CaTlI3 [P21/m], two-dimensional structure, layer count 3 / r2SCAN+rVV10 / mean electron mass 0.96 m_e
SrMnIrP2 [I-4m2], (1 0 0) surface, slab thickness = 3.9 Å / r2SCAN / density of states within about 0.2 eV of the Fermi level 0.405 states/eV per atom / spin polarisation near the Fermi level -10.62 % / largest spin moment on one atom 3.726 μB
Zr2SSe2Te [Cm], two-dimensional structure, layer count 2 / rVV10 (remark: doubtful) / work function 5.21 eV
Pd2Cu2Ag3 [Cm] / PET-OMat-S (machine-learned potential) / transverse speed of sound in a polycrystal 1.805 km/s / elastic Debye temperature 243.7 K
Pd3Al [I4/mcm] / r2SCAN / density of states within about 0.2 eV of the Fermi level 0.465 states/eV per atom
Y3PdZn2 [P4/mmm], (1 1 0) surface, slab thickness = 7.5 Å / HSE06 (remark: doubtful: it includes the strain energy of another functional's geometry) / surface energy 1.17 J/m2
Mg3Pd4Al [I4/mmm] / mBEEF / density of states within about 0.4 eV of the Fermi level 0.376 states/eV per atom
V8Ga4B3C [R3m] / MS-B86bl (remark: doubtful: it includes the strain energy of another functional's geometry) / energy of formation -0.42 eV/atom